First-principles data

With r2SCAN, we obtain for ZnGe2 (Fm-3m) a Drude plasma energy (mean over directions) of 9.097 eV and a resistivity times mean free path, ρλ (mean over directions) of 8.754 10⁻¹⁶ Ω m². Calculations on In3Ge (I4/mmm) with PBEsol yield a Drude plasma energy (mean over directions) of 9.727 eV, a Drude plasma energy (in the basal plane) of 9.426 eV, a Drude plasma energy (along c) of 10.30 eV, a resistivity times mean free path, ρλ (mean over directions) of 6.982 10⁻¹⁶ Ω m², a resistivity times mean free path, ρλ (in the basal plane) of 7.300 10⁻¹⁶ Ω m² and a resistivity times mean free path, ρλ (along c) of 6.422 10⁻¹⁶ Ω m². Calculations on Rb2SrIn (P4/mmm) (on the lattice of Ba2SrIn) with r2SCAN yield a Drude plasma energy (mean over directions) of 3.353 eV, a Drude plasma energy (in the basal plane) of 3.741 eV, a Drude plasma energy (along c) of 2.396 eV, a resistivity times mean free path, ρλ (mean over directions) of 17.91 10⁻¹⁶ Ω m², a resistivity times mean free path, ρλ (in the basal plane) of 15.05 10⁻¹⁶ Ω m² and a resistivity times mean free path, ρλ (along c) of 28.88 10⁻¹⁶ Ω m². With PBEsol, we obtain for Sc3InO (Pm-3m) a Drude plasma energy (mean over directions) of 3.496 eV, a resistivity times mean free path, ρλ (mean over directions) of 14.51 10⁻¹⁶ Ω m², a Poisson's ratio (Hill average) of 0.233, a longitudinal speed of sound in a polycrystal of 6.228 km/s, a transverse speed of sound in a polycrystal of 3.676 km/s and an elastic Debye temperature of 472.0 K. With r2SCAN, we obtain for BaPtGa (P6_3/mmc) a Drude plasma energy (mean over directions) of 4.450 eV, a Drude plasma energy (in the basal plane) of 4.947 eV, a Drude plasma energy (along c) of 3.235 eV, a resistivity times mean free path, ρλ (mean over directions) of 15.17 10⁻¹⁶ Ω m², a resistivity times mean free path, ρλ (in the basal plane) of 13.43 10⁻¹⁶ Ω m² and a resistivity times mean free path, ρλ (along c) of 20.45 10⁻¹⁶ Ω m². With r2SCAN, we obtain for MoAl2 (Cmcm) (remark: doubtful) a Drude plasma energy (mean over directions) of 1.937 eV and a resistivity times mean free path, ρλ (mean over directions) of 37.28 10⁻¹⁶ Ω m². With PBEsol, we obtain for SrMg2ZnGa (I4mm) a Drude plasma energy (mean over directions) of 5.659 eV, a Drude plasma energy (in the basal plane) of 5.330 eV, a Drude plasma energy (along c) of 6.264 eV, a resistivity times mean free path, ρλ (mean over directions) of 10.49 10⁻¹⁶ Ω m², a resistivity times mean free path, ρλ (in the basal plane) of 10.46 10⁻¹⁶ Ω m² and a resistivity times mean free path, ρλ (along c) of 10.54 10⁻¹⁶ Ω m². With PBEsol, we obtain for RuLiZn2 (Fm-3m) a Drude plasma energy (mean over directions) of 5.311 eV, a resistivity times mean free path, ρλ (mean over directions) of 10.35 10⁻¹⁶ Ω m² and a Poisson's ratio (Hill average) of 0.345. With PBEsol, we obtain for Ca3GaN (Pm-3m) a Drude plasma energy (mean over directions) of 3.400 eV, a resistivity times mean free path, ρλ (mean over directions) of 16.93 10⁻¹⁶ Ω m², a Poisson's ratio (Hill average) of 0.213, a longitudinal speed of sound in a polycrystal of 5.907 km/s, a transverse speed of sound in a polycrystal of 3.568 km/s and an elastic Debye temperature of 417.3 K. Calculations on HfAlSe (P4/nmm) with PBEsol yield a Drude plasma energy (mean over directions) of 4.282 eV, a Drude plasma energy (in the basal plane) of 5.113 eV, a Drude plasma energy (along c) of 1.647 eV, a resistivity times mean free path, ρλ (mean over directions) of 17.78 10⁻¹⁶ Ω m², a resistivity times mean free path, ρλ (in the basal plane) of 13.27 10⁻¹⁶ Ω m² and a resistivity times mean free path, ρλ (along c) of 55.51 10⁻¹⁶ Ω m². With r2SCAN, we obtain for Ti2TaCu3 (Pmmm) (on the lattice of Ti2TaAl3) (remark: doubtful) a Drude plasma energy (mean over directions) of 5.334 eV. With PBEsol, we obtain for Hf3SnC (Pm-3m) a Drude plasma energy (mean over directions) of 3.574 eV, a resistivity times mean free path, ρλ (mean over directions) of 13.92 10⁻¹⁶ Ω m², a Poisson's ratio (Hill average) of 0.415, a longitudinal speed of sound in a polycrystal of 3.910 km/s, a transverse speed of sound in a polycrystal of 1.488 km/s and an elastic Debye temperature of 192.2 K. With PBEsol, we obtain for ScZrRuIr (F-43m) a Drude plasma energy (mean over directions) of 3.417 eV, a resistivity times mean free path, ρλ (mean over directions) of 22.82 10⁻¹⁶ Ω m², a Poisson's ratio (Hill average) of 0.306, a longitudinal speed of sound in a polycrystal of 5.327 km/s, a transverse speed of sound in a polycrystal of 2.819 km/s and an elastic Debye temperature of 367.8 K. Calculations on SrGa3Si (I4mm) (on the lattice of SrAl3Si) with r2SCAN yield a Drude plasma energy (mean over directions) of 5.153 eV, a Drude plasma energy (in the basal plane) of 6.046 eV, a Drude plasma energy (along c) of 2.561 eV, a resistivity times mean free path, ρλ (mean over directions) of 20.12 10⁻¹⁶ Ω m², a resistivity times mean free path, ρλ (in the basal plane) of 15.37 10⁻¹⁶ Ω m² and a resistivity times mean free path, ρλ (along c) of 52.57 10⁻¹⁶ Ω m². Calculations on Pd3Cu (Pm-3m) with PBEsol yield a Drude plasma energy (mean over directions) of 6.825 eV, a resistivity times mean free path, ρλ (mean over directions) of 5.865 10⁻¹⁶ Ω m², a Poisson's ratio (Hill average) of 0.353, a longitudinal speed of sound in a polycrystal of 4.939 km/s, a transverse speed of sound in a polycrystal of 2.355 km/s and an elastic Debye temperature of 328.6 K. With r2SCAN, we obtain for Nb2Ag (I4/mcm) (on the lattice of Nb2Pd) a Drude plasma energy (mean over directions) of 3.778 eV, a Drude plasma energy (in the basal plane) of 3.856 eV, a Drude plasma energy (along c) of 3.616 eV, a resistivity times mean free path, ρλ (mean over directions) of 11.80 10⁻¹⁶ Ω m², a resistivity times mean free path, ρλ (in the basal plane) of 11.46 10⁻¹⁶ Ω m² and a resistivity times mean free path, ρλ (along c) of 12.54 10⁻¹⁶ Ω m². Calculations on HfZrRe4 (F-43m) with PBEsol yield a Drude plasma energy (mean over directions) of 5.501 eV, a resistivity times mean free path, ρλ (mean over directions) of 7.151 10⁻¹⁶ Ω m², a Poisson's ratio (Hill average) of 0.395, a longitudinal speed of sound in a polycrystal of 4.631 km/s, a transverse speed of sound in a polycrystal of 1.933 km/s and an elastic Debye temperature of 253.3 K. With PBEsol, we obtain for antiperovskite Cu3ZnN a Drude plasma energy (mean over directions) of 4.569 eV, a resistivity times mean free path, ρλ (mean over directions) of 13.19 10⁻¹⁶ Ω m², a Poisson's ratio (Hill average) of 0.380, a longitudinal speed of sound in a polycrystal of 5.082 km/s, a transverse speed of sound in a polycrystal of 2.235 km/s and an elastic Debye temperature of 331.9 K. Calculations on Mo2AlRh (Cmmm) with r2SCAN yield a Drude plasma energy (mean over directions) of 5.889 eV and a resistivity times mean free path, ρλ (mean over directions) of 8.703 10⁻¹⁶ Ω m². With PBEsol, we obtain for Ti2WPt (Fm-3m) a Drude plasma energy (mean over directions) of 3.034 eV, a resistivity times mean free path, ρλ (mean over directions) of 24.75 10⁻¹⁶ Ω m², a Poisson's ratio (Hill average) of 0.302, a longitudinal speed of sound in a polycrystal of 5.191 km/s, a transverse speed of sound in a polycrystal of 2.766 km/s and an elastic Debye temperature of 372.1 K. With PBEsol, we obtain for ZrPdSn (P6_3mc) (remark: doubtful) a Drude plasma energy (mean over directions) of 2.036 eV, a Drude plasma energy (along c) of 1.661 eV and a resistivity times mean free path, ρλ (along c) of 40.86 10⁻¹⁶ Ω m². With r2SCAN, we obtain for BaPtSb2 (P2/m) (on the lattice of BaPtAs2) (remark: doubtful: two programs disagree under PBEsol) a Drude plasma energy (mean over directions) of 3.039 eV and a resistivity times mean free path, ρλ (mean over directions) of 46.21 10⁻¹⁶ Ω m². With r2SCAN, we obtain for MoWB (Cmcm) (remark: doubtful) a Drude plasma energy (mean over directions) of 5.571 eV. With PBEsol, we obtain for LuNi4Al (F-43m) a Drude plasma energy (mean over directions) of 3.626 eV, a resistivity times mean free path, ρλ (mean over directions) of 10.78 10⁻¹⁶ Ω m², a Poisson's ratio (Hill average) of 0.339, a longitudinal speed of sound in a polycrystal of 5.133 km/s, a transverse speed of sound in a polycrystal of 2.533 km/s and an elastic Debye temperature of 360.7 K.